PBEsol ΔSCF on r2SCAN+rVV10 geometries gives a surface Hf atom (bonded to 6 O, and to I of the adsorbate; 1.4 Å below the adsorbate-free surface's top heavy atom; one of 4 alike) beside reacted TiI4 (split into I3Ti (on Hf and O) and I (on Hf)) on bare monoclinic HfO2(-111) (coverage 0.76 per nm²) (remark: its lab check passed, but had no case like this; other products may be lower; less sure for a transition metal in a compound) a core-level Hf 4f7/2 binding-energy shift (relative to the substrate's own line) of 0.13 eV.